DFT results

SnCa₃F₂ (Cmcm), 0.5 GPa
functional: DFT-HSE06
remark: doubtful
hole eff. mass (directional harmonic avg.): 1.591 m_e

TaNbGe (P-62m)
functional: MS-B86bl
calculated electronic band gap: 0.00 eV

Cs3TaO2S2 (Imm2)
functional: DFT-r2SCAN
calculated electronic band gap: 3.53 eV

Ag₅Cr (Cmmm)
functional: DFT-r2SCAN
density of states within about 0.2 eV of the Fermi energy: 0.287 states/eV per atom
near-EF spin polarization: -11.88 %
largest local magnetic moment (spin contribution): 4.038 μ_B

C6H6INO (P21), at 0.5 GPa
functional: HSE06+D3
calculated electronic band gap: 4.35 eV

Ta₂SiGe₃ (C2)
functional: PET-OMAD-S (machine-learned potential)
atomic volume: 15.4 Å3/atom

PuB₂C (R3̄m), under biaxial strain of +4.5% in the (101̄0) plane, other dimensions fixed
functional: DFT-PBEsol
magnetic moment per atom: 1.20 μB per atom

In₂SSe₂ (R3m)
functional: r²SCAN-L
hole eff. mass (directional harmonic avg.): 0.760 m_e

fcc ruthenium, under biaxial strain of +1% in the (111) plane, other dimensions fixed
functional: DFT (LDA)
density of states within about 0.2 eV of the Fermi energy: 1.057 states/eV per atom
average electron speed at the Fermi level: 6.931 10⁵ m/s
ΔE vs. the undeformed cell: 6.792 meV/atom
average in-plane stress (σxx + σyy)/2 (tensile > 0): 8.394 GPa

Li₅La (F4̄3m)
functional: DFT-PBEsol
remark: doubtful: the average over energy may be far from the value at the Fermi level itself, and can even change the other way
density of states within about 0.2 eV of the Fermi energy: 0.608 states/eV per atom

NaCd2InS4 (Amm2)
functional: DFT-HSE06
calculated electronic band gap: 1.22 eV

CuBaF₆ (R3̄m)
functional: DFT-PBEsol
remark: doubtful
magnetic moment per atom: 0.12 μB per atom

Ni₂Pd₂TiHf₂Sb₄ (Pm), 8 GPa
functional: DFT-r2SCAN
largest Sb–ligand distance in the first coordination shell: 3.048 Å
relative volume variation: -5.776 %

Al₁₃C₂ (R3̄m)
functional: HISS
calculated electronic band gap: 0.00 eV

UCo4Ga (F-43m)
functional: PET-OMat-S (machine-learned potential)
atomic volume: 13.2 Å3/atom

MoHf₄N₃ (P6₃/mmc)
functional: DFT-r2SCAN
density of states within about 0.4 eV of the Fermi energy: 0.522 states/eV per atom

MoTi₂ZrN₄ (R3m), -0.5% biaxial strain parallel to (0001)
functional: DFT-PBEsol
atomic volume: 10.0 Å3/atom

ZrIrSi (Pnma)
functional: DFT-HSE06
atomic volume: 15.9 Å3/atom

Ga₅Ni₂RhRu₂ (R3̄m), +0.5% [0001] uniaxial strain
functional: DFT (LDA)
atomic volume: 12.6 Å3/atom

ZnCdTe₂ (Pna2₁)
functional: PBEsol+D3(BJ)
remark: doubtful: it includes the strain energy of another functional's geometry
formation enthalpy: -0.27 eV atom⁻¹

ZrHf₄S₈Te₂ (C2/m)
functional: HSE06+D3(BJ)
calculated electronic band gap: 0.41 eV

Sc4As2SbSe (P2/m), +3.6% biaxial strain in the (001) plane
functional: DFT-r2SCAN
largest As–ligand distance in the first coordination shell: 2.805 Å
strain component in the direction normal to (001): -2.721 %

AlLuZnTe₄ (I4̄)
functional: GAM
remark: doubtful: it includes the strain energy of another functional's geometry
formation enthalpy: -0.29 eV atom⁻¹

PtSnTiSe₆ (Cm)
functional: DFT-HSE06
calculated Eg (direct): 1.310 eV